Calculated properties

We ran r2SCAN+rVV10 on the point defect Al_i in Hg2ZnSe3 (mercury zinc selenide) in Cc (remark: with the framework broken) and found that its binding energy E_b of one inserted Al atom is -0.42 eV.
We ran r²SCAN on the point defect Al_i in Sc8C4N in R-3m and found that its binding energy E_b of one inserted Al atom is -1.90 eV, its single-Al insertion potential is -0.63 V, its effective volume of one added aluminum atom is 18.9 Å^3 and its ΔM_tot of the cell on adding one Al atom is -3.07 μ_B.
When the point defect Al_i in HgCd3Te4 (mercury cadmium telluride) in I-42m is calculated with r2SCAN+rVV10 (remark: may include the filling of a band), the binding energy E_b of one inserted Al atom is -2.53 eV and the single-Al insertion potential is -0.84 V.
When the point defect Al_i in intermetallic CoAl4 in Cmmm is calculated with r²SCAN, the binding energy E_b of one inserted Al atom is -0.52 eV, the single-Al insertion potential is -0.17 V, the effective volume of one added aluminum atom is 7.1 Å^3 and the ΔM_tot of the cell on adding one Al atom is 0.00 μ_B.
We ran r²SCAN on the point defect Al_i in Pd6SnSb (palladium tin antimonide) in P4/mmm and found that its binding energy E_b of one inserted Al atom is -0.95 eV, its single-Al insertion potential is -0.32 V, its effective volume of one added aluminum atom is 34.1 Å^3 and its ΔM_tot of the cell on adding one Al atom is 0.00 μ_B.
When the point defect Al_i in WC-type niobium mononitride is calculated with r²SCAN, the binding energy E_b of one inserted Al atom is -7.78 eV, the single-Al insertion potential is -2.59 V, the effective volume of one added aluminum atom is 15.2 Å^3 and the ΔM_tot of the cell on adding one Al atom is 0.00 μ_B.
When the point defect Al_i in BaLa8CoSi6O26 in P3 is calculated with r2SCAN+U (remark: with the framework broken), the binding energy E_b of one inserted Al atom is -0.65 eV.
We ran r²SCAN on interstitial Al in TiTa2C2 in C2/c and found that its binding energy E_b of one inserted Al atom is -3.66 eV, its single-Al insertion potential is -1.22 V, its effective volume of one added aluminum atom is 15.7 Å^3 and its ΔM_tot of the cell on adding one Al atom is 0.00 μ_B.
When the point defect Al_i in α-silicon nitride is calculated with SCAN, the binding energy E_b of one inserted Al atom is -6.01 eV, the single-Al insertion potential is -2.00 V, the effective volume of one added aluminum atom is 7.7 Å^3 and the ΔM_tot of the cell on adding one Al atom is 1 μ_B.
When interstitial Al in Zr5O2N5 in C2/m is calculated with r²SCAN, the binding energy E_b of one inserted Al atom is -3.05 eV, the single-Al insertion potential is -1.02 V, the effective volume of one added aluminum atom is 14.5 Å^3 and the ΔM_tot of the cell on adding one Al atom is 0.00 μ_B.
When the point defect Al_i in HgCd4Te5 (mercury cadmium telluride) in R3m is calculated with r2SCAN+rVV10 (remark: may include the filling of a band, for that concentration alone, with the framework broken), the binding energy E_b of one inserted Al atom is -1.26 eV.
When the point defect Al_i in MnP-type nickel monosilicide in Pnma is calculated with r²SCAN (remark: with one Ni atom pushed out of its site, with the framework broken), the binding energy E_b of one inserted Al atom is -1.96 eV.